1. monoclinic zirconium(IV) oxide (P2₁/c), gallium-tantalum pair (Ga_{Zr}–Ta_{Zr}), charge +1, spin 1/2, about C1 symmetry, nucleus: Zr with 7 O at 2.04 to 2.27 Å, 2.27 Å from the atom with the most spin: r2SCAN on HSE06 geometries (remark: a lower, rearranged state exists) quadrupolar coupling constant of ⁹¹Zr -32.9 MHz, Voronoi spin population of the atom -0.014 electrons